Crystal, Space group, System, Method, Result
ZrVSi2, Immm, -, vdW-DF-cx, lowest optical phonon at the zone centre (negative if imaginary) 97.31 cm⁻¹
Cs2LiIrC6N6, Fm-3m, +1.2% biaxial strain in the (001) plane, DFT (PBEsol), lowest optical phonon at the zone centre (negative if imaginary) -50.25 cm⁻¹; mean electronic relative permittivity 2.700; long-wavelength refractive index (mean over directions) 1.643; birefringence (extraordinary less ordinary index) -0.001
CNV2, No. 123, "-2.4% biaxial strain in the (110) plane, other dimensions held", DFT (LDA), lowest optical phonon at the zone centre (negative if imaginary) 195.3 cm⁻¹
silver chromium sulfide AgCrS2, No. 160, -, DFT (r2SCAN), lowest optical phonon at the zone centre (negative if imaginary) 31.04 cm⁻¹
LaYAl2Se6, R32, -, SevenNet-l3i5 (machine-learned potential), lowest optical phonon at the zone centre (negative if imaginary) -104.9 cm⁻¹
yttrium aluminum nitride YAlN2, No. 166, -, rev-vdW-DF2, lowest optical phonon at the zone centre (negative if imaginary) 159.5 cm⁻¹
ordered Sn0.5Ge0.5Se2, No. 65, -, DFT (PBE), lowest optical phonon at the zone centre (negative if imaginary) -87.71 cm⁻¹
rutile O2Ti, -, +1.5% biaxial strain in the (001) plane, GFN1-xTB (tight binding), lowest optical phonon at the zone centre (negative if imaginary) -171.7 cm⁻¹
SD-Li2NO2P, -, +2% biaxial strain in the (010) plane, DFT (PBEsol), lowest optical phonon at the zone centre (negative if imaginary) 190.6 cm⁻¹; mean electronic relative permittivity 3.007; long-wavelength refractive index (mean over directions) 1.734
ordered AlSe0.5S0.5, -, "2D form, +1% biaxial strain in its plane", DFT (PBE), lowest optical phonon at the zone centre (negative if imaginary) 73.14 cm⁻¹
NiClI, R3m, at 4 GPa, PET-OMat-S+D3(BJ) (machine-learned potential), lowest optical phonon at the zone centre (negative if imaginary) 125.6 cm⁻¹
C2NbSi, No. 115, -, DFT (PBE), lowest optical phonon at the zone centre (negative if imaginary) 195.5 cm⁻¹